Computed values

1. CNTi2V2 (Pm): WC (remark: doubtful: it includes the strain energy of another functional's geometry) ΔE_f -1.03 eV per atom
2. In7NP6 (I-4m2): hybrid DFT (HSE06) ΔE_f -0.21 eV per atom
3. Y3Ga intermetallic (Pm-3m): DFT-PBEsol ΔE_f -0.27 eV per atom
4. BeCd2ZnSe4 (R3m): SOGGA ΔE_f -0.52 eV per atom
5. MgScTi intermetallic (P4/nmm): optB88-vdW ΔE_f 0.02 eV per atom
6. Ti6HfNb2In3 (Cmmm): DFT (LDA) (remark: doubtful: it includes the strain energy of another functional's geometry) ΔE_f -0.17 eV per atom
7. ordered Zr0.5Ti0.5As (P-3m1): DFT (r2SCAN) ΔE_f -0.98 eV per atom
8. NiGaP (F-43m): DFT (r2SCAN) ΔE_f -0.32 eV per atom
9. Ba3SnS4 (Pmm2): SG4 (remark: doubtful: it includes the strain energy of another functional's geometry) ΔE_f -1.63 eV per atom
10. As2Ir2SeTe (P2_1): DFT-PBEsol ΔE_f -0.48 eV per atom
11. Mo4W5 (P-3m1): PET-OMat-S (machine-learned potential) ΔE_f -0.01 eV per atom
12. Cd3BeN2O (P4/mmm): DFT (r2SCAN) ΔE_f -0.31 eV per atom
13. CSi6Sn (Pm): SOGGA11 ΔE_f 0.18 eV per atom
14. La2O2PPd2Sb (P4mm): optPBE-vdW ΔE_f -1.99 eV per atom
15. titanium indium nitride (Ti6In2N) (P-3m1): r2SCAN+D3(BJ)-ATM ΔE_f -0.68 eV per atom
16. MoCu4Al3 intermetallic (P4/mmm): DFT (LDA) ΔE_f -0.09 eV per atom
17. KLi2RbTe4Zr (P2): rSCAN (remark: doubtful: it includes the strain energy of another functional's geometry) ΔE_f -1.19 eV per atom
18. MgAl2Se4 (I-4): PBEsol+SOC (remark: doubtful: it includes the strain energy of another functional's geometry) ΔE_f -0.95 eV per atom
19. potassium copper telluride (KCuTe) (P-6m2): DFT (LDA) ΔE_f -0.55 eV per atom
20. BeCdZn2O4 (R3m): SevenNet-0 (machine-learned potential) ΔE_f -1.51 eV per atom
21. AsBiMgO4 (Cm): MACE-MPA-0 (machine-learned potential) ΔE_f -1.72 eV per atom
22. TiNiAl2 intermetallic (P4/mmm): hybrid DFT (HSE06) (remark: doubtful: it includes the strain energy of another functional's geometry) ΔE_f -0.61 eV per atom
23. La2LuNi2 intermetallic (Cmmm): DFT (r2SCAN) ΔE_f -0.21 eV per atom
24. CNNb2W2 (I-4m2): DFT (r2SCAN) ΔE_f -0.46 eV per atom
25. TiV3Rh2Pt2 intermetallic (Fmmm): MACE-MPA-0 (machine-learned potential) ΔE_f -0.56 eV per atom
26. Ca2AuAl7 intermetallic (P4mm): DFT (r2SCAN) ΔE_f -0.40 eV per atom
27. AuCs5S2Se (P4/mmm): r2SCAN+D4 ΔE_f -1.04 eV per atom
28. AuIn4AlTe8 (P-42m): PET-OMAD-S (machine-learned potential) ΔE_f -0.26 eV per atom
29. calcium indium vanadium fluoride (CaInVF6) (P312): r2SCAN+rVV10 ΔE_f -3.21 eV per atom
30. francium molybdenum silver bromide (Fr2MoAgBr6) (Fm-3m): hybrid DFT (HSE06) ΔE_f -1.24 eV per atom
31. Au2CdGeSeSTe2 (Cm): MACE-MPA-0 (machine-learned potential) ΔE_f -0.17 eV per atom
32. BeHSbSr (P3m1): DFT (r2SCAN) ΔE_f -0.73 eV per atom